First-principles data

crystal & space group & method & remark & result \\
\hline
YPd15Sb4 & P4/mmm & DFT (r2SCAN) & - & colour CIELAB (L*) 82; colour CIELAB (a*) 1; colour CIELAB (b*) 4; colour CIELAB (C*) 4 \\
η-MgZn2 & P63/mmc & DFT (r2SCAN) & - & reflectance (450 nm) 80 %; reflectance (550 nm) 78 %; reflectance (633 nm) 78 %; reflectance (650 nm) 78 % \\
orthorhombic CrRh$_6$Al$_5$ & Immm & DFT (r2SCAN) & - & nearest neighbours (Rh–Al) 2.57 Å; nearest neighbours (Cr–Rh) 2.61 Å \\
trigonal Li$_3$Co$_2$GaO$_6$ & P$\bar{3}$m1 & r2SCAN+U & - & electrons per atom (filled shells, Co 3d) 7.2; band centre from the valence band top (filled shells, Co 3d) -1.98 eV; electrons per atom (filled shells, Ga 4s) 0.5; band centre from the valence band top (filled shells, Ga 4s) -6.15 eV; electrons per atom (filled shells, Ga 4p) 0.7; band centre from the valence band top (filled shells, Ga 4p) -4.20 eV \\
hexagonal Mg$_6$HgCd$_2$ & P$\bar{6}$2m & DFT (r2SCAN) & - & resistivity times mean free path along worst axis 17.4 ×10⁻¹⁶ Ω m² \\
TaCuSi & Pnma & DFT (r2SCAN) & - & states at Fermi level with spin-orbit coupling 0.08 per eV per atom; cohesive energy with spin-orbit coupling 5.77 eV/atom \\
Tb(SeO3)F & P21/m & DFT (r2SCAN) & - & formation energy -2.58 eV/atom \\
CsZn2(BO3)Cl2 & R32 & DFT (r2SCAN) & - & mean Bader basin volume (Cs) 39.3 Å³; mean Bader basin volume (Zn) 11.5 Å³; mean Bader basin volume (B) 1.7 Å³; mean Bader basin volume (O) 16.8 Å³; mean Bader basin volume (Cl) 37.0 Å³ \\
Sc2Rh5SnSi2 & P4/mbm & DFT (r2SCAN) & - & mean Bader basin volume (Sc) 10.5 Å³; mean Bader basin volume (Rh) 19.2 Å³; mean Bader basin volume (Sn) 17.5 Å³; mean Bader basin volume (Si) 10.7 Å³ \\
SrRhSn & C2/m & DFT (r2SCAN) & - & electrons per atom (filled shells, Rh 4d) 8.7; band centre from the Fermi level (filled shells, Rh 4d) -2.00 eV; electrons per atom (filled shells, Sn 5s) 1.6; band centre from the Fermi level (filled shells, Sn 5s) -7.37 eV; electrons per atom (filled shells, Sn 5p) 3.1; band centre from the Fermi level (filled shells, Sn 5p) -2.29 eV \\
orthorhombic LaRuIn$_4$ & Pmma & DFT (r2SCAN) & - & absorption of a small sphere in water (400 to 700 nm) 13 μm²/μm³; absorption of a small sphere in water (700 to 1350 nm) 3.8 μm²/μm³ \\
K3PrSb2O6 & P-3m1 & r2SCAN shifted to the HSE06 gap & 4f levels left out & onset of direct absorption at 1 per μm 4.37 eV; theoretical onset above band gap 0.42 eV; onset of direct absorption at 10 per μm 4.47 eV; direct absorption at 589 nm 0.00 per μm; efficiency of an ideal solar cell 0.5 μm thick by direct absorption 0.0 % \\